DFT results

## Si(111), with one H on each top Si atom, etch step (*Si)2Si(OH)2 + H2O(g) + NH3(g) → (*Si)Si(OH)3 + *SiH + NH3(g) (H2O breaking the Si-Si back bond, with NH3 as the proton's relay; once the site has reacted with 1 H2O), 1.15 nm² cell
transition-state theory on HSE06-D3(BJ)//r²SCAN+rVV10 with a CCSD(T) cluster correction results
remark: r2SCAN+rVV10 missed its lab check on barriers; a higher saddle may lie on the way
log10 of the surface reaction rate constant in s⁻¹ at 25 °C, from the adsorbed state: -7.9
log10 of the surface reaction rate constant in s⁻¹ at 250 °C, from the adsorbed state: 0.5
log10 of the surface reaction rate constant in s⁻¹ at 600 °C, from the adsorbed state: 5.0

## α-cristobalite SiO2(101) at a hydroxyl coverage of 4.9 nm⁻² (one OH per silanol Si), reaction O-H* + SiH2(NEt2)2 → O-SiH(NEt2)2* + H2 (first ligand exchange), slab area 1.63 nm² per cell
transition-state theory on HSE06-D3(BJ)//r²SCAN+rVV10 with a ωB97M-V cluster correction results
remark: r2SCAN+rVV10 missed its lab check on barriers
base-10 logarithm of the forward reaction rate constant (s⁻¹) from the adsorbed complex at 100 °C: -7.5
base-10 logarithm of the forward reaction rate constant (s⁻¹) from the adsorbed complex at 200 °C: -3.4
base-10 logarithm of the forward reaction rate constant (s⁻¹) from the adsorbed complex at 300 °C: -0.7
base-10 logarithm of the forward reaction rate constant (s⁻¹) from the adsorbed complex at 400 °C: 1.2